Computed values

[r²SCAN, with independent particles] hexagonal Na2AuSn3 (P6_3/mmc, no. 194): extinction coefficient κ of the film at a wavelength of 193 nm = 1.76, index of refraction of the film at 193 nm = 0.68, thickness giving an optical density (OD) of 3 at a wavelength of 193 nm = 66 nm
[TASK] monoclinic KSbB2O6 (Cc, no. 9): calculated Eg^dir − Eg (TASK) = 0.22 eV